Simulation summary

[HISS] Au₃Sn (#59): DOS near E_F (about ±0.2 eV) = 0.242 states/eV per atom
[PBEsol+SOC] molybdenum(IV) selenide (#136): DOS near E_F (about ±0.2 eV) = 0.732 states/eV per atom
[DFT (LDA)] Zr₅B₄ (#166), constrained to the Zr₅C₄ lattice: DOS near E_F (about ±0.2 eV) = 0.645 states/eV per atom
[DFT (LDA)] plutonium disilicide (#191) (remark: not the ground state): DOS near E_F (about ±0.2 eV) = 2.413 states/eV per atom, Fermi velocity averaged over the Fermi surface = 1.291 10⁵ m/s, spin polarization near the Fermi level = 69.70 %, max. atomic spin moment m_s = 4.670 μB
[HISS] cobalt digermanide (#12): DOS near E_F (about ±0.2 eV) = 0.317 states/eV per atom
[DFT-r2SCAN] TiVCr2N4 (Pmm2), at 4.5 GPa (remark: doubtful): DOS near E_F (about ±0.2 eV) = 0.274 states/eV per atom, spin polarization near the Fermi level = -78.54 %, max. atomic spin moment m_s = 2.528 μB
[DFT (LDA)] B2 TiPd, at p = 2.5 GPa: DOS near E_F (about ±0.2 eV) = 1.490 states/eV per atom, Fermi velocity averaged over the Fermi surface = 3.740 10⁵ m/s
[revTPSS] Zr₃Co₂In₃ (#189): DOS near E_F (about ±0.2 eV) = 0.557 states/eV per atom
[r2SCAN+D3(BJ)] TiSnTaS₆ (#146), ε_biax = -0.8% in the (0001) plane: DOS near E_F (about ±0.2 eV) = 0.198 states/eV per atom, elastic strain energy = 1.397 meV atom⁻¹, mean biaxial stress (tension positive) = -1.317 GPa
[WC] ScNiC₂ (#38): DOS near E_F (about ±0.2 eV) = 0.357 states/eV per atom, Fermi velocity averaged over the Fermi surface = 3.055 10⁵ m/s
[SG4] Nb₈Ru (#139), uniaxial strain ε = +1% along [100]: DOS near E_F (about ±0.2 eV) = 1.014 states/eV per atom
[DFT-PBEsol] Co₄Ag₃Al (#8): DOS near E_F (about ±0.2 eV) = 0.973 states/eV per atom, spin polarization near the Fermi level = -62.62 %, max. atomic spin moment m_s = 1.615 μB